First-principles data

1. gas-phase ion-pair formation e⁻ + Sn(OH)(dmamp) → Sn(OH)⁻ + dmamp⁺ (rearranged) + e⁻, dmamp: 1-dimethylamino-2-methyl-2-propoxo: ωB97M-V//ωB97X-D3(BJ) (remark: not checked against measurements) 0 K thermochemical threshold energy 8.07 eV
2. platinum dibismuthide (P31m), r2SCAN-optimized geometry: PBEsol (remark: without dispersion, so weakly bound layers or chains may lie too far apart) areal ballistic conductance for transport normal to the (0001) plane 0.273 ×10¹⁵ S/m², areal ballistic conductance for transport normal to the (10-10) plane 0.227 ×10¹⁵ S/m², areal ballistic conductance for transport normal to the (11-20) plane 0.232 ×10¹⁵ S/m², areal ballistic conductance for transport normal to the (10-11) plane 0.264 ×10¹⁵ S/m²